| crystal | symmetry | system | functional | remark | result |
|---|---|---|---|---|---|
| diamond cubic Si | Fd-3m | Se on Si's site next to interstitial F, net spin 0 μB at charge +1 and 1 μB at charge 0 | hybrid DFT (HSE06) | it has rearranged away from the named sites; depends on the cell's size; such values missed their lab check | emission FWHM at 0 K for hole capture in charge state 0 0.05 eV |
| AlN | - | Tc_Al, μ_tot(q = 0) = 0 μB, μ_tot(q = -1) = 1 μB, q = -1 in a metastable atomic configuration | hybrid DFT (HSE06) | such values missed their lab check | emission FWHM at 0 K for hole capture in charge state -1 0.55 eV |
| ordered Hf0.5Zr0.5O2 | Pc | C_O–H_i complex, on the O sublattice with 2 Hf and 2 Zr neighbours, average bond length 2.19 Å, total magnetization 1 μB for q = -2 and 0 μB for q = -3, in a metastable structure at q = -2 | hybrid DFT (HSE06) | one charge is never the lowest (negative U); such values missed their lab check | PL FWHM (0 K, electron capture, initial charge -2) 0.51 eV |
| 4H-SiC | - | complex of a vanadium-for-Si substitution and a missing C atom, in the hh configuration (C on h, Si on h), M = 1 μB (q = +2) and 2 μB (q = +1), metastable structure at q = +2 | DFT (r2SCAN) | one charge would lose its carrier to a band; such values missed their lab check | PL FWHM (0 K, electron capture, initial charge +2) 0.35 eV |
| β-Ga2O3 | C2/m | C on O's site next to interstitial H, on the O site with 3 Ga neighbours at a mean 1.91 Å, net spin 1 μB at charge 0 and 0 μB at charge -1 | hybrid DFT (HSE06) | one charge is never the lowest (negative U); the host also self-traps holes; such values missed their lab check | emission FWHM at 0 K for hole capture in charge state -1 0.53 eV |
| cubic diamond (C) | - | V_C–V_C complex, N↑ − N↓ equivalent to 0 μB at q = +2 and 1 μB at q = +1 | hybrid DFT (HSE06) | such values missed their lab check | PL FWHM (0 K, electron capture, initial charge +2) 0.21 eV |
| monoclinic HfO2 | P21/c | Sr on Hf's site next to a vacancy of O, on the O site with 3 Hf neighbours at a mean 2.08 Å, net spin 0 μB at charge +2 and 1 μB at charge +1, in a metastable form at charge +1 | DD-r²SCAN | one charge is never the lowest (negative U); the host also self-traps holes; such values missed their lab check | emission FWHM at 0 K for hole capture in charge state +1 0.53 eV |
| GaN | - | Mn_Ga–S_N complex, N↑ − N↓ equivalent to 3 μB at q = +2 and 4 μB at q = +1 | DFT (r2SCAN) | the pair isn't bound at some charges; such values missed their lab check | PL FWHM (0 K, electron capture, initial charge +2) 0.41 eV |